Computed values

## In₄O₁₂Sn₃ (P1), 119Sn Mössbauer spectrum
r2SCAN results
mean isomer shift against CaSnO3 or SnO2: 0.16 mm/s